First-principles data

vdW-DF-C09 run on orthorhombic BiInNiCo [Pmn21, no. 31] finished: V/N = 17.9 Å3/atom
HSEsol run on orthorhombic Zn2Ag4Ba2SiGe [Pmm2, no. 25], 1/1 superlattice finished: V/N = 22.3 Å3/atom
HSE06 hybrid DFT run on hexagonal MgPbSeTe [P63mc, no. 186] finished: V/N = 32.3 Å3/atom
HSE06 hybrid DFT run on orthorhombic NiCuO2 [Pmmm, no. 47], 3/3 superlattice finished: V/N = 10.3 Å3/atom
MACE-MPA-0 (machine-learned potential) run on orthorhombic SnVO4 [Cmmm, no. 65], 1/1 superlattice finished: V/N = 11.4 Å3/atom
DFT (PBEsol) run on monoclinic GaAlCo2Ge2 [P21/c, no. 14], 2/2 superlattice finished: V/N = 14.2 Å3/atom
rev-vdW-DF2 run on tetragonal RhLaBN [P4/nmm, no. 129] finished: V/N = 14.0 Å3/atom
r2SCAN meta-GGA run on trigonal ordered AlSb0.5As0.5 [P-3m1, no. 164], 2/2 superlattice finished: V/N = 20.7 Å3/atom